DFT results

tetragonal Sc3Ir2Cu (#123) was studied in r2SCAN, where its occupation n_3d per Sc atom equals 1.9, its centroid of the occupied Sc 3d PDOS (E_F = 0) equals -2.62 eV, its occupation n_5d per Ir atom equals 8.1, its centroid of the occupied Ir 5d PDOS (E_F = 0) equals -3.04 eV, its occupation n_3d per Cu atom equals 9.7 and its centroid of the occupied Cu 3d PDOS (E_F = 0) equals -3.27 eV.
orthorhombic PdGa2Al (#63) was studied in r2SCAN, where its occupation n_3p per Al atom equals 1.7 and its centroid of the occupied Al 3p PDOS (E_F = 0) equals -4.38 eV.
tetragonal Hf3TiRh2 (#123) was studied in r2SCAN, where its occupation n_5d per Hf atom equals 2.9, its centroid of the occupied Hf 5d PDOS (E_F = 0) equals -2.52 eV, its occupation n_3d per Ti atom equals 2.9, its centroid of the occupied Ti 3d PDOS (E_F = 0) equals -1.20 eV, its occupation n_4d per Rh atom equals 8.3 and its centroid of the occupied Rh 4d PDOS (E_F = 0) equals -3.34 eV.
FeV5O12 (P1) was studied in r2SCAN+U, where its occupation n_3d per Fe atom equals 6.1, its DOS-weighted average of E − E_VBM over occupied Fe 3d states equals -4.36 eV, its occupation n_3d per V atom equals 3.0, its DOS-weighted average of E − E_VBM over occupied V 3d states equals -5.06 eV, its occupation n_2p per O atom equals 4.8 and its DOS-weighted average of E − E_VBM over occupied O 2p states equals -5.00 eV.
Within r2SCAN, SrLa2Pd2 (P4/mbm) is found to have an occupation n_5d per La atom of 2.2, a centroid of the occupied La 5d PDOS (E_F = 0) of -1.84 eV, an occupation n_4f per La atom of 0.1, a centroid of the occupied La 4f PDOS (E_F = 0) of -1.96 eV, an occupation n_4d per Pd atom of 9.3 and a centroid of the occupied Pd 4d PDOS (E_F = 0) of -3.24 eV.
Within r2SCAN+rVV10, orthorhombic FeNb4Te4 (#55) is found to have an occupation n_5p per Te atom of 4.3 and a centroid of the occupied Te 5p PDOS (E_F = 0) of -2.96 eV.
Within r2SCAN, Sc3PtC (Pm-3m) is found to have an occupation n_3d per Sc atom of 1.7, a centroid of the occupied Sc 3d PDOS (E_F = 0) of -2.28 eV, an occupation n_5d per Pt atom of 9.1, a centroid of the occupied Pt 5d PDOS (E_F = 0) of -2.98 eV, an occupation n_2p per C atom of 3.6 and a centroid of the occupied C 2p PDOS (E_F = 0) of -2.53 eV.
Within r2SCAN+rVV10, rhombohedral NaPb2GaBr6 (#146) is found to have an occupation n_6s per Pb atom of 2.0, a DOS-weighted average of E − E_VBM over occupied Pb 6s states of -7.06 eV, an occupation n_6p per Pb atom of 1.3, an occupation n_4s per Ga atom of 2.0, a DOS-weighted average of E − E_VBM over occupied Ga 4s states of -2.90 eV and an occupation n_4p per Ga atom of 0.9.